DFT results

At the BEEF-vdW level, neutral Sn on the Cu site (next to 10 Cu and 2 Sn) in Cu8 Sn1 (I4/mmm) (27-atom supercell, Cu-rich conditions) (remark: doubtful: it includes the strain energy of another functional's geometry) shows an energy of formation of 1.3 eV. At the PET-OMat-S (machine-learned potential) level, a neutral Zr-on-Hf antisite in Hf3Zr3IrSb2 (P31m) (27-atom cell, from the pure elements) shows an energy of formation of 0.0 eV. At the HSE06 level, a neutral Ag vacancy defect in Ag1 Ba1 Bi1 S3 (P21/m) (vs. pure elements, 24 atoms/cell) (remark: doubtful: it includes the strain energy of another functional's geometry) shows an energy of formation of 1.2 eV. At the HSE06 level, a neutral Te vacancy (site 1 of 3) in Cd8Se3Te5 (Cm) (32-atom cell, from the pure elements) (remark: doubtful: it includes the strain energy of another functional's geometry) shows an energy of formation of 2.7 eV. At the r2SCAN+SOC level, the neutral Ga self-interstitial in Al3 Ga3 In1 Sb7 (Imm2) (vs. pure elements, 28 atoms/cell) (remark: doubtful: it includes the strain energy of another functional's geometry) shows an energy of formation of 2.0 eV. At the vdW-DF-cx level, a neutral Ag vacancy defect in Ag6 F8 Sr1 (R-3) (vs. pure elements, 30 atoms/cell) (remark: doubtful: it includes the strain energy of another functional's geometry) shows an energy of formation of 0.9 eV. At the mBEEF level, a neutral P vacancy (site 1 of 6) in Ga3Al5P6As2 (Pm) (32-atom cell, from the pure elements) (remark: doubtful: it includes the strain energy of another functional's geometry) shows an energy of formation of 4.7 eV. According to r2SCAN+rVV10, neutral Co on the Pd site (next to 4 Fe, 6 Ni and 2 Pd) in Co1 Fe3 Ni6 Pd2 (Pm) (vs. pure elements, 24 atoms/cell) (remark: doubtful: it includes the strain energy of another functional's geometry) has an energy of formation of 0.1 eV.